DFT (r2SCAN) predicts that W-doped InGaZnO₄ (R3m, 11.1% of In sites substituted, 1.4×10²¹ cm⁻³) (crystalline, Ga and Zn in distinct layers, ordered neutral dopants, lattice constants fixed at pristine r2SCAN values, dopant site symmetry m, SOC neglected) (remark: not checked against measurements; its carriers are neither clearly free nor bound) has a mean energy of the majority-spin W d level in the conduction band (above the valence band edge) of 2.43 eV, a bottom of the majority-spin W d level in the conduction band (above the valence band edge) of 2.13 eV, a top of the majority-spin W d level in the conduction band (above the valence band edge) of 2.73 eV, a filling of the majority-spin W d level in the conduction band of 85 % and a share on W of the majority-spin W d level in the conduction band of 71 %.
LAK on r2SCAN geometries predicts that the monoclinic β polymorph of Ga₂O₃ (C2/m) with Ga-site W doping (site fraction 8.33%, dopant density 3.2×10²¹/cm³) (neutral impurity under periodic boundary conditions, site surrounded by 6 O, site-symmetry group m (Cs), cell held at the undoped r2SCAN lattice, without spin-orbit coupling) (remark: not checked against measurements) has a mean energy of the majority-spin W d level in the conduction band (above the valence band edge) of 3.38 eV, a bottom of the majority-spin W d level in the conduction band (above the valence band edge) of 2.93 eV, a top of the majority-spin W d level in the conduction band (above the valence band edge) of 3.64 eV, a filling of the majority-spin W d level in the conduction band of 100 % and a share on W of the majority-spin W d level in the conduction band of 79 %.